{"compound": "Sr3Fe2O4Br2", "space_group": "I4/mmm", "method": "r2SCAN", "theoretical band gap [eV]": 0.0}
{"compound": "HfTiVS6 (hafnium titanium vanadium sulfide)", "space_group": "P3m1, No. 156", "method": "LDA", "theoretical band gap [eV]": 0.0}
{"compound": "In4Al2NAs5", "space_group": "P3m1, No. 156", "method": "PBEsol", "theoretical band gap [eV]": 0.0}
{"compound": "C4H7I2NSe2", "space_group": "Cc, No. 9", "method": "HSE06", "theoretical band gap [eV]": 3.1}
{"compound": "BaPbTi2O6 (barium lead titanium oxide)", "space_group": "Amm2, No. 38", "system": "at p = 20 GPa", "method": "r2SCAN", "theoretical band gap [eV]": 2.2}
{"compound": "COTe", "space_group": "R3m, No. 160", "system": "at p = 1 GPa", "method": "HISS", "theoretical band gap [eV]": 3.8}
{"compound": "Hf4O4TeS3", "space_group": "Pmm2, No. 25", "method": "HSE06+D3", "remark": "doubtful: the cells may differ in a second way, such as a distortion that only some of them made, so their differences needn't come from the stated change", "theoretical band gap [eV]": 1.4}
{"compound": "Mn3STe2", "space_group": "Imm2, No. 44", "method": "HSE06", "remark": "not the ground state", "theoretical band gap [eV]": 1.4}
{"compound": "Nb2W3S2Se8", "space_group": "P3m1, No. 156", "method": "HSE06", "theoretical band gap [eV]": 0.0}
{"compound": "Te2O3F2", "space_group": "P-1", "system": "+1.2% uniaxial strain along [100]", "method": "HSE06+D3(BJ)", "theoretical band gap [eV]": 4.7}
{"compound": "Mg-Pt-Al compound Mg3Pt4Al", "space_group": "I4/mmm, No. 139", "method": "HSE06", "theoretical band gap [eV]": 0.0}
{"compound": "SiGe5N8", "space_group": "Pm", "method": "evGW0@r²SCAN", "theoretical band gap [eV]": 4.8}
{"compound": "Cs2SrF4 (cesium strontium fluoride)", "space_group": "I4/mmm, No. 139", "method": "RS-DDH", "theoretical band gap [eV]": 10.1}
{"compound": "Na3PuO4 (sodium plutonium oxide)", "space_group": "Fmmm, No. 69", "system": "(001)-plane biaxial strain: +3.6%", "method": "HSE06", "remark": "doubtful", "theoretical band gap [eV]": 0.0}
{"compound": "W-Pd-Cu compound WPd3Cu2", "space_group": "P4/mmm, No. 123", "system": "(001)-plane biaxial strain: -1%", "method": "HSE06", "theoretical band gap [eV]": 0.0}
{"compound": "MgZnC", "space_group": "P42/mmc", "method": "LDA", "theoretical band gap [eV]": 0.3}
{"compound": "K2CdSiS4", "space_group": "I-42m", "method": "HSE06", "theoretical band gap [eV]": 2.6}
{"compound": "Cs2KRbMg2Cd2Sb4", "space_group": "Fmm2, No. 42", "system": "[100] axis strained by +2.4%, remaining dimensions unchanged", "method": "M11", "theoretical band gap [eV]": 4.7}
{"compound": "Ta-Nb-Pd compound TaNbPd4", "space_group": "Cmmm, No. 65", "system": "under biaxial strain of +2% in the (001) plane, other dimensions fixed", "method": "HSEsol", "theoretical band gap [eV]": 0.0}
{"compound": "PX-phase lead titanium oxide", "space_group": "I4/m, No. 87", "system": "at p = 5 GPa", "method": "GW (G₀W₀@r²SCAN)", "theoretical band gap [eV]": 3.9}
{"compound": "MgLa2HfO6 (magnesium lanthanum hafnium oxide)", "space_group": "R-3, No. 148", "system": "lattice parameters set to MgLa2GeO6 values", "method": "GW (G₀W₀@HSE06)", "theoretical band gap [eV]": 7.0}
{"compound": "SrCa4MgO6 (strontium calcium magnesium oxide)", "space_group": "C2/m, No. 12", "method": "HSE06", "theoretical band gap [eV]": 5.4}
{"compound": "AlB3NP3", "space_group": "Pm, No. 6", "method": "HSE06", "theoretical band gap [eV]": 0.0}
{"compound": "Dy-Ag-Cu-Au compound DyAgCu3Au", "space_group": "R3m, No. 160", "method": "HSE06", "theoretical band gap [eV]": 0.0}